Simulation summary

Task: estimate the r2SCAN+D3(BJ) result for epsilon-tellurium(IV) iodide.
Answer: hole mass (harmonic mean over directions) 1.483 m_e

Task: estimate the r2SCAN result for Ca₂Cu₂ZnO₂S₂ (I4/mmm, #139) ((100)-plane biaxial strain: +1.5%).
Answer: hole mass (harmonic mean over directions) 0.710 m_e, energy relative to the unstrained cell 3.062 meV/atom and mean in-plane stress, positive in tension 2.330 GPa